Computed values

PET-MAD-S 1.6 (machine-learned potential) run on Hf4Zr3C7 [R3m], point defect V_C (q = 0) (site 1 of 7), 42-atom supercell, elemental reference states finished: formation energy E_f = 1.24 eV
DFT (r2SCAN) run on TaVMoC2 [R3m], point defect Mo_V (q = 0), 35-atom supercell, elemental reference states finished: formation energy E_f = 1.35 eV
PET-OMat-S (machine-learned potential) run on W5Mo7 [P2/m], point defect W_Mo (q = 0) (site 4 of 4), 24-atom cell, Mo-rich growth conditions finished: formation energy E_f = 0.03 eV
vdW-DF-cx run on RuRh3 [Pm-3m], point defect V_Rh (q = 0), 32-atom cell, Rh-rich growth conditions (remark: doubtful: it includes the strain energy of another functional's geometry) finished: formation energy E_f = 2.55 eV
DFT-PBEsol run on SrYAgSe3 [P21/m], neutral Sr vacancy, 24-atom cell, from the pure elements finished: formation energy E_f = 5.62 eV
DFT (r2SCAN) run on BaMgAl2Si [Imm2], neutral Mg-on-Al antisite (4-fold site), 25-atom cell, from the pure elements finished: formation energy E_f = -0.11 eV
SevenNet-0 (machine-learned potential) run on ordered InP0.5As0.25Sb0.25 [Cm], point defect V_In (q = 0) (site 2 of 8), 32-atom supercell, elemental reference states finished: formation energy E_f = 1.63 eV
DFT-PBEsol run on LaAg9Zn3 [P-1], point defect Zn_i (q = 0), 26-atom supercell, elemental reference states finished: formation energy E_f = 1.26 eV